First-principles data

| Crystal | System | Method | Remark | ¹⁷O quadrupolar coupling constant C_Q [MHz] | EFG asymmetry parameter η |
|---|---|---|---|---|---|
| low-density a-InGaZnO₄ model with ρ = 5.24 g·cm⁻³ | O atom (bonded to 2 Ga and 1 Zn; 3.92 Å from the defect) at interstitial H (charge -1; as H on metal; nearest metals Zn at 1.7 Å, Zn at 1.8 Å, Zn at 3.5 Å, Ga at 3.6 Å and In at 3.7 Å) | r2SCAN | such values missed their lab check; a learned potential made the glass; usually not the lowest form at this charge; includes a lasting rearrangement of the glass | 4.12 | 0.54 |